HfS2 in P-3m1, 1T polytype, in tension along [10-10], other stresses relaxed; r²SCAN+rVV10 (remark: past the first instability in r2SCAN+rVV10); separation of the hafnium–sulfur neighbours most extended by the load at 15% applied tensile strain 2.730 angstrom; separation of the hafnium–sulfur neighbours most extended by the load at 17.5% applied tensile strain 2.776 angstrom; separation of the hafnium–sulfur neighbours most extended by the load at 20% applied tensile strain 2.827 angstrom; separation of the hafnium–sulfur neighbours most extended by the load at 22.5% applied tensile strain 2.880 angstrom; separation of the hafnium–sulfur neighbours most extended by the load at 25% applied tensile strain 2.937 angstrom; separation of the hafnium–sulfur neighbours most extended by the load at 27.5% applied tensile strain 3.000 angstrom